First-principles data

Compound; Space group; Case; Functional; Remark; Surface energy [J/m2]
(10-11)-oriented Mn3Ge2 surface; R-3m; 4.2 Å thick film; DFT-PBEsol; doubtful; 1.63